Computed values

Pd₂₃CuSb₁₂Te₁₂ [R3, rhombohedral]
functional: r2SCAN meta-GGA
calculated bandgap: 0.00 eV

In₃GaO₆ [R3̄, rhombohedral]
functional: HSE06 hybrid DFT
calculated bandgap: 2.99 eV

La₄Ga₆O₁₅ [Ima2, orthorhombic]
functional: DD-r²SCANH with spin-orbit coupling
calculated bandgap: 5.90 eV

VCo₂Ni [R3̄m, rhombohedral]
functional: r2SCAN meta-GGA
calculated bandgap: 0.00 eV